* stannite Cu2HgSiTe4 in I-42m, Ag substituting for Hg, 1 in 5: PET-OMat-S (machine-learned potential) substitutional energy -0.1 eV